{"formula": "BaV2MoO8", "sg": "C2/m", "xc": "DFT (r2SCAN)", "volume [Å³ per atom]": 16}
{"formula": "trigonal Ga2In4Te3Se3", "sg": "P3m1", "case": "neutral Se monovacancy (site 3 of 3), pure-element reservoirs, 36-atom supercell", "xc": "r²SCAN-L", "remark": "doubtful: it includes the strain energy of another functional's geometry", "formation energy [eV]": 2.5}